Calculated properties

## Cs₂PtAuO₆ (Fm3̄m, cubic), pressure: 20 GPa
PBE results
density of states within about 0.2 eV of the Fermi level: 0.936 states/eV per atom